Simulation summary

With r2SCAN, we obtain for ordered Sc$_{0.5}$Ga$_{0.5}$N in Cm (uniaxial strain ε = -1% along [010]) (remark: without LO-TO splitting) a highest-frequency Γ mode without LO–TO splitting of 707 cm-1.

With PBEsol, we obtain for MnTa$_2$ in P2$_1$/m (remark: without LO-TO splitting) a highest-frequency Γ mode without LO–TO splitting of 249 cm-1.

With PBEsol, we obtain for Zn$_5$MgSSe$_5$ in Pm (remark: without LO-TO splitting) a highest-frequency Γ mode without LO–TO splitting of 341 cm-1.

Calculations on CuAgBr$_6$ in R-3 with r2SCAN (remark: without LO-TO splitting) yield a highest-frequency Γ mode without LO–TO splitting of 195 cm-1.

Calculations on Ba$_2$GeO$_4$ in Fddd with SevenNet-l3i5 (machine-learned potential) (remark: without LO-TO splitting) yield a highest-frequency Γ mode without LO–TO splitting of 673 cm-1.

Calculations on Cr$_2$O in P-3m1 (same cell size and shape as V$_2$O) with PBEsol (remark: without LO-TO splitting) yield a highest-frequency Γ mode without LO–TO splitting of 329 cm-1.

With r2SCAN+D3(BJ), we obtain for Rb2CdF2Br2 in I4/mmm (on the lattice of Rb2CdF2Cl2) (remark: without LO-TO splitting) a highest-frequency Γ mode without LO–TO splitting of 332 cm-1.

Calculations on ordered Cd$_{0.6}$Mg$_{0.4}$Te in I-4m2 with r2SCAN (remark: without LO-TO splitting) yield a highest-frequency Γ mode without LO–TO splitting of 278 cm-1.

With PET-OMat-S (machine-learned potential), we obtain for Al$_2$NbCu in P4/mmm (remark: without LO-TO splitting) a highest-frequency Γ mode without LO–TO splitting of 355 cm-1.

With rVV10, we obtain for Zr2SSeTe2 in P3m1, #156 (at 0.5 GPa) (remark: without LO-TO splitting) a highest-frequency Γ mode without LO–TO splitting of 276 cm-1.

Calculations on LiInTe2 in P-3m1 (at 4 GPa) with PBE0+SOC (remark: without LO-TO splitting) yield a highest-frequency Γ mode without LO–TO splitting of 286 cm-1.

With r2SCAN, we obtain for SnAu$_2$Sb in R-3m ((11-20) plane strained biaxially by +1.5%, remaining dimensions unchanged) (remark: without LO-TO splitting) a highest-frequency Γ mode without LO–TO splitting of 107 cm-1.